Task: estimate the AM05 result for orthorhombic Ba₄Au₃Zn (Pmm2, No. 25).
Answer: density of states within about 0.4 eV of the Fermi level 0.660 states/eV per atom

Task: estimate the DFT (PBEsol) result for a neutral Sr vacancy in SrBiAs (Cmcm) (30-atom cell) (remark: doubtful).
Answer: density of states within about 0.4 eV of the Fermi level 0.385 states/eV per atom

Q: What does OFR2 give for CaCu2O3 (Pmmn)?
A: The density of states within about 0.4 eV of the Fermi level is 0.279 states/eV per atom.

Q: What does r2SCAN+rVV10 give for trigonal TaMoS₂Te₂ (P3m1, No. 156)?
A: The density of states within about 0.4 eV of the Fermi level is 0.403 states/eV per atom, the spin polarisation near the Fermi level is -10.42 % and the largest spin moment on one atom is 0.346 μB.

Q: What does DFT (PBEsol) give for orthorhombic ZrGa₂ (Cmmm, No. 65)?
A: The density of states within about 0.4 eV of the Fermi level is 0.355 states/eV per atom.

Task: estimate the hybrid DFT (HSE06) result for a neutral ruthenium monovacancy (11-fold site) in hexagonal ZrRu₆P₄ (P6̄m2, No. 187) (33-atom cell).
Answer: density of states within about 0.4 eV of the Fermi level 0.285 states/eV per atom

Q: What does r2SCAN+SOC give for monoclinic AuCu₄Si (C2/m, No. 12)?
A: The density of states within about 0.4 eV of the Fermi level is 0.327 states/eV per atom.

Task: estimate the DFT (r2SCAN) result for MnAl (Pm-3m).
Answer: density of states within about 0.4 eV of the Fermi level 0.511 states/eV per atom, spin polarisation near the Fermi level -38.32 % and largest spin moment on one atom 3.373 μB
When MnAl (τ, P4/mmm) is measured, the ordered moment is 1.94 μB (for Mn).

Task: estimate the hybrid DFT (HSE06) result for a neutral niobium monovacancy (site 1 of 3) in tetragonal Ta₂Nb₅ (I4/mmm, No. 139) (35-atom cell).
Answer: density of states within about 0.4 eV of the Fermi level 1.127 states/eV per atom

Q: What does DFT (r2SCAN) give for Co12HfTiSi8 (P-6m2)?
A: The density of states within about 0.4 eV of the Fermi level is 0.632 states/eV per atom and the energy of mixing from Co6TiSi4 and Co6HfSi4 in the P-6m2 structure is 0.248 meV/atom.

Task: estimate the GAM result for a neutral platinum monovacancy (6-fold site) in rhombohedral Pt₂BiSe₃ (R3̄m, No. 166) (48-atom cell).
Answer: density of states within about 0.4 eV of the Fermi level 0.386 states/eV per atom

Q: What does DFT (r2SCAN) give for a neutral rhodium monovacancy in tetragonal Ba₂RuRhGe₂ (P4̄m2, No. 115) (24-atom cell)?
A: The density of states within about 0.4 eV of the Fermi level is 0.597 states/eV per atom.